Calculated properties

HSE06 gives monoclinic Ag2 Cd1 Se1 Si1 Te3 (0 1 0) (space group Cm) (film 4.4 angstroms in thickness) a ⟨d_NN⟩ of 2.531 Å, a slab thickness between the outermost nuclei of 4.089 Å and a closest atom–atom distance of 2.306 Å.
HSE06 gives trigonal K-Li-Ac-Bi compound KLi2AcBi2 (11-20) (space group P-3m1) (film 4.9 angstroms in thickness) a CBM depth below vacuum of 2.42 eV.
LDA gives a Te_{Se} center (4-fold site) in tetragonal cobalt gallium selenide (Co4GaSe8) (space group I-4m2) (1 in every 16 substituted) (remark: doubtful: it includes the strain energy of another functional's geometry) a ΔE_sub of 0.55 eV.
When SrSnO3 (Pnma) is measured, the band gap is 3.93 eV. HSE06 predicts that rhombohedral strontium tin oxide (SrSnO3) (space group R-3c) has a computed largest energy gap near the Fermi level of 3.491 eV and a computed electronic gap between occupied and empty levels of 3.491 eV.
r²SCAN gives monoclinic Pd-Au-Ag-In compound Pd2AuAg2In2 (1 0 0) (space group C2/m) (film 13.7 angstroms in thickness) a work function Φ of 4.21 eV.
PBEsol predicts that the (1 0 1) surface plane of tetragonal barium indium aluminum telluride (BaInAlTe4) (space group P4/nbm) (film 8.1 angstroms in thickness) has an E_surf of 0.46 J m-2.
HSE06 gives tetragonal Mo-Pt-Cu compound MoPt3Cu2 (space group P4/mmm) (remark: doubtful: it includes the strain energy of another functional's geometry) a formation enthalpy of -0.27 eV/atom.
PBEsol predicts that tetragonal Au1 Cu2 S4 Si1 (1 0 0) (space group I-42m) (film 13.4 angstroms in thickness) has an E_surf of 0.55 J m-2.
SevenNet-0 (machine-learned potential) gives orthorhombic Ta-Nb-Pb compound Ta3Nb5Pb (space group Imm2) a compression modulus of 155 GPa.
r2SCAN+D3(BJ)-ATM gives tetragonal Zr-Ru-Pd-Ga compound ZrRuPdGa (1 0 0) (space group I-4m2) (film 6.3 angstroms in thickness) a density of states within about 0.2 eV of the Fermi energy of 0.744 states/eV per atom.
r2SCAN+D3(BJ)-ATM+SOC predicts that the (11-20) surface plane of hexagonal strontium palladium phosphide (SrPdP) (space group P-6m2) (film 10.2 angstroms in thickness) has a computed E_g of 0.00 eV.
LDA gives a neutral As-on-N antisite (site 2 of 3) in In6N5As (space group Cm) (36-atom cell, from the pure elements) (remark: doubtful: it includes the strain energy of another functional's geometry) a ΔE_f of 1.45 eV.